Calculated properties

r2SCAN predicts that YZrNi2Si2 [Pmn21] has a mass per unit volume of 6.16 g cm⁻³, a formation energy with respect to competing phases of 49 meV/atom, a cohesive energy E_c of 5.58 eV per atom and a DOS at E_F of 0.39 per eV per atom.
r2SCAN+U gives NbV₂O₆ [Pc] a mass per unit volume of 5.02 g cm⁻³.
r2SCAN gives Na₂MgMn₂P₂F₂ [I4/mmm] a mass per unit volume of 3.48 g cm⁻³, a formation energy with respect to competing phases of 18 meV/atom and a cohesive energy E_c of 3.84 eV per atom.
r2SCAN gives CaLaAlHfO₆ [P2₁] a mass per unit volume of 6.70 g cm⁻³, a formation energy with respect to competing phases of 40 meV/atom and a cohesive energy E_c of 6.90 eV per atom.
r2SCAN+rVV10 gives Sc₂S₃ [C2/m] a mass per unit volume of 2.94 g cm⁻³, a formation energy with respect to competing phases of -109 meV/atom and a cohesive energy E_c of 5.74 eV per atom. As measured, Sc2S3 (Fddd) has a density of 2.91 g/cm³ and a cohesive energy of 5.71 eV per atom (heats of formation).
r2SCAN predicts that TiNbFe₄Sn₂ [P4/mmm] has a mass per unit volume of 8.51 g cm⁻³, a formation energy with respect to competing phases of 58 meV/atom, a cohesive energy E_c of 4.61 eV per atom and a DOS at E_F of 0.54 per eV per atom.
r2SCAN predicts that Ca2Pt2O5 [P21/m] has a mass per unit volume of 8.20 g cm⁻³ and a cohesive energy E_c of 5.10 eV per atom.
r2SCAN+U predicts that MnFe3In3GaO12 [C2/c] has a mass per unit volume of 6.05 g cm⁻³ and a formation energy with respect to competing phases of 46 meV/atom.
r2SCAN gives VCu₂Au [Pbcm] a mass per unit volume of 11.45 g cm⁻³, a formation energy with respect to competing phases of 26 meV/atom, a cohesive energy E_c of 4.02 eV per atom and a DOS at E_F of 0.41 per eV per atom.
r2SCAN predicts that AgUO₄ [Cmmm] has a mass per unit volume of 8.16 g cm⁻³, a formation energy with respect to competing phases of 36 meV/atom and a cohesive energy E_c of 5.46 eV per atom.
r2SCAN gives KNaBa₂Sr₅Si₁₆ [P1] (spin-restricted) a mass per unit volume of 3.02 g cm⁻³ and a cohesive energy E_c of 3.90 eV per atom.
r2SCAN+U predicts that MnFeF₅ [Pnma] has a mass per unit volume of 3.69 g cm⁻³ and a formation energy with respect to competing phases of 17 meV/atom.
r2SCAN+U+rVV10 predicts that VMoI₆ [P4₂/m] has a mass per unit volume of 4.95 g cm⁻³.
r2SCAN predicts that NaBaBO3 [C2/m] has a mass per unit volume of 4.50 g cm⁻³, a formation energy with respect to competing phases of -36 meV/atom and a cohesive energy E_c of 5.71 eV per atom.
r2SCAN+U gives SrCoO₂F [P2₁] (spin-restricted) a mass per unit volume of 5.23 g cm⁻³.
r2SCAN+rVV10 gives Cu₅AgP₂ [P4/mmm] a mass per unit volume of 8.01 g cm⁻³, a formation energy with respect to competing phases of 214 meV/atom, a cohesive energy E_c of 3.74 eV per atom and a DOS at E_F of 0.31 per eV per atom.